DFT results

compound	system	functional	remark	result
the gas-phase dissociation SnH3Et⁻ → SnH3 + C2H5⁻	-	ωB97M-V//ωB97X-D3(BJ)	not checked against measurements; the ion is at best metastable	reaction energy for dissociation at 0 K 2.37 eV
GaN (gallium mononitride)	defect pair of a lithium substitutional on gallium and the hydrogen interstitial, net spin moment: 2 μB for charge +1, 1 μB for charge 0	HISS	such values missed their lab check	free-to-bound emission linewidth at 0 K (electron capture in charge state +1) 0.47 eV
decomposition of surface-bound IrI3 to surface-bound IrI2 and iodine adatom on Ir(111)	-	harmonic transition-state theory on optB88-vdW//rev-vdW-DF2	the same calculation in rev-vdW-DF2 missed its lab check on barriers	200 °C forward rate constant, log10(k/s⁻¹) 9.4; 300 °C forward rate constant, log10(k/s⁻¹) 9.9; 400 °C forward rate constant, log10(k/s⁻¹) 10.3; log₁₀(k_−1/s⁻¹), reverse step, per site with θ = 1 for each reacting adsorbate, T = 300 °C 10.5
gas-phase dissociation Ni(vtms)(CO)2⁺ → Ni(vtms)(CO) + CO⁺	vtms: vinyltrimethylsilane	ωB97M-V//ωB97X-D3(BJ)	not checked against measurements; the double hybrid and the other functionals disagree	reaction energy for dissociation at 0 K 8.59 eV